[WC] Ba3S2Se [P-3m1], on the lattice of Pb3S2Se: calculated bandgap energy = 1.27 eV